At the r²SCAN ΔSCF on r²SCAN+rVV10 geometries level, a surface Ir atom (bonded to 9 Ir, and to Co of the adsorbate; level with the adsorbate-free surface's top heavy atom; one of 3 alike) beside reacted CoCp(CO)2 (split into C5H5Co (on Ir) and 2 × CO (on Ir)) on bare Ir(111) (coverage 0.98 per nm²) (remark: its lab check passed, but had no case like this; other products may be lower) shows a core-level Ir 4f7/2 binding energy (from the Fermi level, calibrated to one measured line) of 60.45 eV, a core-level Ir 4f7/2 binding-energy shift (relative to the substrate's own line) of -0.35 eV, an initial-state part of the Ir 4f7/2 shift (relative to the substrate's own line) of -0.36 eV and a final-state (screening) part of the Ir 4f7/2 shift (relative to the substrate's own line) of 0.01 eV.